First-principles data

[DFT-PBEsol] In2SeS, sheet, +1% uniaxial strain in its plane, at right angles to a shortest lattice vector: in-plane lateral strain = -0.279 %